Simulation summary

[PBE+D3(BJ)] Te-I, -3% biaxial strain parallel to (0001): energy difference ΔE with respect to the unstrained lattice = 9.051 meV atom⁻¹, average in-plane stress (tensile positive) = -1.629 GPa